Task: estimate the HSE06 result for an O vacancy near the interface of amorphous Al2O3 on bixbyite In2O3(001) (5.2 Å into the amorphous Al2O3 from interface 1, at a site bonded to 3 Al) (remark: one site in one model; one charge is only metastable; the defect moves or rebonds away from this site; not converged with the cell's size; this method missed its lab check; includes rebonding).
Answer: vertical level above valence band of bixbyite In2O3 (charge 0 to +1) 0.85 eV and mass-weighted distortion ΔQ (+1/0) 12.4 amu^½ Å